Computed values

| Formula | Symmetry | Case | Method | Calculated band gap [eV] |
|---|---|---|---|---|
| orthorhombic HfCrP (hafnium chromium phosphide) | Pnma, no. 62 | (0 0 1)-oriented surface, slab thickness = 14.9 Å | r²SCAN | 0.00 |